DFT results

[r2SCAN] AuAgIn in P4/nmm, #129: mean atomic volume = 19 Å³ per atom
[HSEsol] V₂Al₃(001) slab in P4₁32, #213, 11.6 Å film (remark: doubtful: it includes the strain energy of another functional's geometry): E_surf = 1.9 J/m^2
[r²SCAN+SOC] La₃Si₂C₂(100) slab in I4/mmm, #139, 7.6 Å film: density of states within about 0.2 eV of the Fermi energy = 0.723 states/eV per atom
[PBEsol] AuIn₄Sb in R3̄m, #166: E_form = -0.1 eV/atom
[MACE-MPA-0 (machine-learned potential)] Al₆Ge₅ in R3̄c, #167, As_Ge center (6-fold site), 1 in 30: substitution energy E_sub = -0.5 eV
[PBEsol+SOC] KHoS₂ in R3̄m, #166 (remark: not the ground state): magnetization M = 1.0 μ_B/atom
[HSE06] AlNbO₄(010) slab in P2₁2₁2, #18, 7.4 Å film: E_surf = 1.3 J/m^2
[MS1] La₅Ir₂O₁₂ in C2/m, #12, neutral V_La center (site 3 of 3), 38-atom cell, from the pure elements (remark: doubtful: it includes the strain energy of another functional's geometry): E_form = 10.6 eV
[HSE06] AgCu₂ in C2/m, #12, Au_Ag center (13-fold site), 1 in 12: substitution energy E_sub = -0.3 eV
[vdW-DF-C09] Sn₃GeS₄Se₄, neutral V_Se center (site 1 of 4) in a sheet, 36-atom cell: EA = 5.2 eV
[PBEsol] ZrSnSe₄, 2D form (remark: doubtful): EA = 4.9 eV
[HSE06] TaMoO4 in Cmmm, (100) surface, 3.5 Å film: computed band gap = 0.0 eV
[HISS] MoCr₈, (101) thin film, about 8 Å thick ({310} on the underlying cubic axes): computed band gap = 0.0 eV
[r²SCAN+D3(BJ)] AgP₂F₁₂ in P1̄, #2, 2D form, 1 layer: E_form = -2.4 eV/atom
[HSEsol] Sc₄Pt₂PdCu in R3̄m, #166: density of states within about 0.4 eV of the Fermi energy = 0.474 states/eV per atom
[r2SCAN] N₂S₃Cl₂, Br_S center (site 3 of 3) in a sheet, 1 in 15 (remark: doubtful): E_vac − E_VBM = 6.1 eV